Calculated properties

| Formula | Symmetry | Theory | Result |
|---|---|---|---|
| LaPtAu | Pmma | r2SCAN | DOS at the Fermi level (SOC included) 0.42 per eV per atom |
| ZrV₆Sn₄ | R-3m | r2SCAN | bulk resistivity times mean free path along the axis where the product is largest 53.7 ×10⁻¹⁶ Ω m²; transport spin polarisation 17 % |
| TaCu2Au3 | P4/mmm | r2SCAN | stiffness matrix element C11 209 GPa; stiffness matrix element C12 153 GPa; stiffness matrix element C13 163 GPa; stiffness matrix element C33 184 GPa; stiffness matrix element C44 90.0 GPa; stiffness matrix element C66 53.8 GPa |
| Sc2Pd2Au | P4/mbm | r2SCAN | calculated band gap including spin-orbit coupling 0.00 eV |